Simulation summary

| Crystal | System | Functional | Remark | d$_{min}$(Hf_molecule–Pt_surface) [Å] | d$_{min}$(O_molecule–Pt_surface) [Å] | Percentage elongation of the most stretched Hf-O bond of the adsorbate [%] | net QTAIM (Bader) charge of the adsorbed species [e] |
|---|---|---|---|---|---|---|---|
| clean Pt(111) surface | tetrakis(tert-butoxo)hafnium adsorbed, supercell area of 1.67 nm² | r2SCAN+rVV10 | its electronic state is in doubt | 2.85 | 2.13 | 13 | 0.34 |